* Ga6PAs2Sb3 [Cm]: MACE-MPA-0 (machine-learned potential) Θ_D (elastic) 265.8 K
* RhAl3 [P63/mmc], (0001)-oriented surface, d_slab = 3.9 Å: HSE06 average DOS within approximately ±0.2 eV of the Fermi level 0.796 states/eV per atom
* Co3GaAl2 [P4/mmm], (110)-oriented surface, d_slab = 6.0 Å: r2SCAN average DOS within approximately ±0.2 eV of the Fermi level 0.783 states/eV per atom
* rock-salt TiN [Fm-3m], Ga substituting for Ti, 1 in 16: vdW-DF3-opt2 (remark: doubtful: it includes the strain energy of another functional's geometry) substitutional energy 4.50 eV